DFT results

[r2SCAN meta-GGA] Au₂Al₂Bi [I4/mmm]: bulk modulus = 98 GPa
[r2SCAN meta-GGA] MgPt₅Sb [P4/mmm]: bulk modulus = 189 GPa
[r2SCAN meta-GGA] SmMgTl [P6̄2m]: bulk modulus = 58 GPa
[r2SCAN meta-GGA] TlCaP₃O₉ [P6̄c2]: bulk modulus = 51 GPa
[r2SCAN meta-GGA] LaTiPt₂Al [I4̄m2]: bulk modulus = 129 GPa
[r2SCAN meta-GGA] La₅CuIn₄ [P4/mmm]: bulk modulus = 49 GPa
[r2SCAN+rVV10] NbMo₂Se₄S₂ [R3m]: bulk modulus = 52 GPa
[r2SCAN meta-GGA] Zr5Zn4In [P4/mmm]: bulk modulus = 110 GPa
[r2SCAN meta-GGA] Y₄Sn₂N [I4/mmm]: bulk modulus = 78 GPa
[r2SCAN meta-GGA] Sc8As3PS4 [R-3m]: bulk modulus = 97 GPa
[r2SCAN meta-GGA] Cu₃SiS₄ [I4̄2m]: bulk modulus = 90 GPa
[r2SCAN+rVV10] Sr₈PdN₄ [R3̄m]: bulk modulus = 34 GPa